DFT results

r2SCAN meta-GGA run on orthorhombic Fe2CrEr2Ge5 (Ibam, orthorhombic) finished: formation energy = -0.4 eV/atom
r2SCAN meta-GGA run on orthorhombic Cs2AgO4N (Pca2_1, orthorhombic) finished: formation energy = -0.9 eV/atom
r2SCAN+rVV10 run on trigonal TaAl2ZnS6 (P3m1, trigonal) finished: formation energy = -1.1 eV/atom
r2SCAN+rVV10 run on α-boron suboxide finished: formation energy = -0.8 eV/atom
r2SCAN meta-GGA run on monoclinic InGdO2 (C2/m, monoclinic) finished: formation energy = -2.7 eV/atom
r2SCAN meta-GGA run on tetragonal Al2CoFeCa (I-4m2, tetragonal) finished: formation energy = 0.0 eV/atom
r2SCAN+rVV10 run on triclinic ScNiSe (P-1, triclinic) finished: formation energy = -1.2 eV/atom
r2SCAN meta-GGA run on trigonal Ga2Sc3 (P-3m1, trigonal) finished: formation energy = -0.4 eV/atom
r2SCAN meta-GGA run on Sr4CoN3 (C2/m) finished: formation energy = -0.6 eV/atom
r2SCAN meta-GGA run on orthorhombic Co4ThLaB4 (F222, orthorhombic) finished: formation energy = -0.4 eV/atom
HSE06 hybrid DFT run on Na21MgZr12O35(NO2) (Pm) finished: formation energy = -2.6 eV/atom
r2SCAN meta-GGA run on orthorhombic La3O4 (Pnma, orthorhombic) finished: formation energy = -3.4 eV/atom
r2SCAN+rVV10 run on triclinic V2ZrS5 (P-1, triclinic) finished: formation energy = -1.4 eV/atom
r2SCAN+U run on tetragonal nickel niobate (NiNb2O6) (P4_2/mnm, tetragonal) finished: formation energy = -2.6 eV/atom
r2SCAN meta-GGA run on Li2BeCl4 (I-4) finished: formation energy = -1.9 eV/atom; vs measured: Li2BeCl4 (phase not stated): formation enthalpy -1320 kJ/mol, or -1.9544 eV/atom (298 K)
r2SCAN meta-GGA run on monoclinic niobium oxyphosphate (NbPO5) (C2/c, monoclinic) finished: formation energy = -2.5 eV/atom